Calculated properties

## a single O adatom on Al(110)
r2SCAN+rVV10 results
d_min(adatom–Al) at the saddle point of the lowest-energy hopping path: 1.79 Å
adatom height at the transition state of the easiest hop, relative to the clean surface's outermost atom: 0.35 Å
net Bader charge at the saddle point of the lowest-energy hopping path: -1.77 e
adatom local spin magnetic moment, magnitude, by Hirshfeld analysis at the saddle of the minimum-barrier hop: 0.00 μB